crystal  space group  case  functional  remark  result
LiO3Ta  Pnma, orthorhombic  H interstitial, Δμ at the growth limit of lowest defect ΔHf  r²SCAN with HSE06 band edges  -  charge-state +1 formation energy (EF at the VB maximum) -1.95 eV; charge-state -1 formation energy (EF at the VB maximum) 5.54 eV
C11H13ClN2O2  P21  S on O's site, site 2a at 0.41 0.21 0.93, in equilibrium with the phases into which the crystal would decompose  r²SCAN+rVV10 with HSE06 band edges  further charges may be stable  charge-state 0 formation energy (EF at the VB maximum) 0.82 eV